amorphous ternary oxide containing gallium and zinc in a mole ratio of 5 to 1, hydroxyl's O at interstitial H (charge +1) | r2SCAN with a full core hole (remark: such values missed their lab check; a learned potential made the glass; some sites include a lasting rearrangement of the glass) | onset of the O K-edge absorption (where the cross-section reaches 0.25 Mb, with 1 eV broadening, calibrated to ZnO's measured peak, mean over 33 sites): 534.11 eV | onset of the O K-edge absorption (where the cross-section reaches 0.25 Mb, with 1 eV broadening, calibrated to ZnO's measured peak, lowest of 33 sites): 533.30 eV | onset of the O K-edge absorption (where the cross-section reaches 0.25 Mb, with 1 eV broadening, calibrated to ZnO's measured peak, highest of 33 sites): 534.91 eV | scatter (1σ) of the onset of the O K-edge absorption (over 33 sites): 0.39 eV | onset of the O K-edge absorption (where the cross-section reaches 0.25 Mb, with 1 eV broadening, calibrated to ZnO's measured peak, mean over the 24 sites where it's bonded to 2 Ga): 534.21 eV | onset of the O K-edge absorption (where the cross-section reaches 0.25 Mb, with 1 eV broadening, calibrated to ZnO's measured peak, mean over the 3 sites where it's bonded to 2 Ga and 1 Zn): 533.65 eV
C on O's site near the interface of amorphous SiO₂ on amorphous InGaZnO₄ (model 2), 3.4 Å into the a-InGaZnO₄ from interface 2 | r2SCAN (remark: one site in one model; shallow levels aren't counted; includes a wider rearrangement of the stack; its depth differs with its charge) | stable charge with the Fermi level at the VBM of amorphous InGaZnO4: 6 e | stable charge with the Fermi level at the CBM of amorphous InGaZnO4: 4 e